DFT results

At the harmonic transition-state theory on r²SCAN+rVV10//rev-vdW-DF2 level, dissociation of Ru(C6H6)(chd)* into Ru(cyclo[CCHCHCHCHCH])(chd)* and H* on Ru(10-15) predosed with 5.9 NH per nm² (1.69 nm² cell, chd: 1,3-cyclohexadiene) (remark: the same calculation in rev-vdW-DF2 missed its lab check on clean surfaces' barriers; the layer rearranges into a higher form than its reference, and a lower one may exist; the search may have missed a lower arrangement of the layer; may be too fast, as any rise to the separated fragments isn't counted) shows a log10 of the forward rate constant in s⁻¹ (200 °C) of 7.5, a log10 of the forward rate constant in s⁻¹ (300 °C) of 8.4, a log10 of the forward rate constant in s⁻¹ (400 °C) of 9.1 and a log10 of the reaction probability per collision from the gas (300 °C, if the layer doesn't block it) of 0.0.

According to harmonic transition-state theory on r²SCAN+rVV10//rev-vdW-DF2, the Co(CO)3(NO)* → Co(CO)3* + NO* step on a mixed Al/Co-terminated CoAl(110) slab carrying 4.4 co-adsorbed CO per nm² (cell cross-section 0.91 nm^2) (remark: the same calculation in rev-vdW-DF2 missed its lab check on clean surfaces' barriers; the saddle has no imaginary mode on a rigid slab; the slab's lower magnetic state isn't used; may be too fast, as any rise to the separated fragments isn't counted) has a log10 of the forward rate constant in s⁻¹ (200 °C) of 9.7, a log10 of the forward rate constant in s⁻¹ (300 °C) of 10.3, a log10 of the forward rate constant in s⁻¹ (400 °C) of 10.7 and a log10 of the reaction probability per collision from the gas (300 °C, if the layer doesn't block it) of 0.0.

According to harmonic transition-state theory on r²SCAN+rVV10//rev-vdW-DF2, the dissociation of Al(N(CH3)2)2(Cp)* into Al(N(CH3)2)(Cp)* and N(CH3)2* on Al/Ru-terminated RuAl(110) (remark: the same calculation in rev-vdW-DF2 missed its lab check on barriers; an adsorbate's ring lies on the surface, and has nearly left its metal; the slab's lower magnetic state isn't used) has a log10 of the forward rate constant in s⁻¹ (200 °C) of -0.4, a log10 of the forward rate constant in s⁻¹ (300 °C) of 2.1, a log10 of the forward rate constant in s⁻¹ (400 °C) of 3.8 and a log10 of the backward rate constant in s⁻¹ (300 °C, per site at unit coverages) of 6.3.

At the harmonic transition-state theory on RPBE//rev-vdW-DF2 level, the elementary step CF4* + * → CF3* + F* on Ir(100) shows a log10 of the forward rate constant in s⁻¹ (200 °C) of -8.0, a log10 of the forward rate constant in s⁻¹ (300 °C) of -4.2, a log10 of the forward rate constant in s⁻¹ (400 °C) of -1.6, a log10 of the backward rate constant in s⁻¹ (300 °C, per site at unit coverages) of -3.1 and a log10 of the reaction probability per collision from the gas (300 °C) of -19.7.

According to harmonic transition-state theory on rev-vdW-DF2, the reaction Rh(C2H4)2(acac)* → Rh(C2H4)2* + acac* on Rh(211) precovered with 7.9 O per nm² (1.78 nm² cell, acac: acetylacetonate) (remark: this method missed its lab check on clean surfaces' barriers; the surface itself rearranges; the barrier may be too high, as the path starts above the reactants' lowest state; the saddle has no imaginary mode on a rigid slab; the layer rearranges into a higher form than its reference, and a lower one may exist; DFT didn't follow the whole path; may be too fast, as any rise to the separated fragments isn't counted) has a log10 of the forward rate constant in s⁻¹ (200 °C) of -2.5, a log10 of the forward rate constant in s⁻¹ (300 °C) of 0.2 and a log10 of the forward rate constant in s⁻¹ (400 °C) of 2.1.

At the harmonic transition-state theory on optB88-vdW//rev-vdW-DF2 level, the surface reaction SiBrI2(ads) → SiBrI(ads) + I(ads) on ScSi(010) with mixed Sc/Si termination (c < a < b) (remark: the same calculation in rev-vdW-DF2 missed its lab check on barriers; further bonds break past the saddle) shows a log10 of the forward rate constant in s⁻¹ (200 °C) of 12.1, a log10 of the forward rate constant in s⁻¹ (300 °C) of 12.2, a log10 of the forward rate constant in s⁻¹ (400 °C) of 12.2 and a log10 of the backward rate constant in s⁻¹ (300 °C, per site at unit coverages) of 3.0.

At the harmonic transition-state theory on optB88-vdW//rev-vdW-DF2 level, CH3CCH(ads) → CH2CCH(ads) + H(ads) on Al-terminated NiAl(100) (remark: the same calculation in rev-vdW-DF2 missed its lab check on barriers) shows a log10 of the forward rate constant in s⁻¹ (200 °C) of 1.6, a log10 of the forward rate constant in s⁻¹ (300 °C) of 3.6, a log10 of the forward rate constant in s⁻¹ (400 °C) of 4.9, a log10 of the backward rate constant in s⁻¹ (300 °C, per site at unit coverages) of 0.5 and a log10 of the reaction probability per collision from the gas (300 °C) of 0.0.

At the harmonic transition-state theory on rev-vdW-DF2 level, the reaction Zr(CH3O)(CH3)* → Zr(CH3O)* + CH3* on Si-terminated ZrSi2(021) (axes c < a < b) (remark: this method missed its lab check on barriers) shows a log10 of the forward rate constant in s⁻¹ (200 °C) of 9.9, a log10 of the forward rate constant in s⁻¹ (300 °C) of 10.4, a log10 of the forward rate constant in s⁻¹ (400 °C) of 10.8 and a log10 of the backward rate constant in s⁻¹ (300 °C, per site at unit coverages) of 4.0.